Computed values

With DFT (r2SCAN), we obtain for a Zn atom (bonded to 4 O; 3.74 Å from the defect) at an O vacancy (charge 0; the missing O was bonded to 4 Zn; nearest metals Zn at 1.6 Å, Zn at 1.7 Å, Zn at 1.8 Å, Zn at 1.8 Å and Ga at 3.5 Å) in amorphous 1:1:4 indium-gallium-zinc oxide (remark: not checked against measurements; a learned potential made the glass; with the core hole its sign may differ) an initial-state Zn 1s binding-energy shift (relative to its element's mean in the defect-free film) of -0.54 eV and an initial-state Zn 1s binding-energy shift (relative to the same atom without the defect) of 0.01 eV.